Task: estimate the r2SCAN result for a Ga vacancy with added H near the interface of amorphous HfO<sub>2</sub> on amorphous InGaZnO<sub>4</sub> (1.0 Å into the amorphous InGaZnO4 from interface 1) (remark: one site in one model; includes a wider rearrangement of the stack; an unsure charge correction; a broken-symmetry spin state; not checked against measurements).
Answer: binding energy (positive if bound) relative to a free H atom (charge +4 before and after) 4.83 eV and binding energy (positive if bound) relative to a free H atom (Fermi level at the VBM of amorphous InGaZnO4) 4.83 eV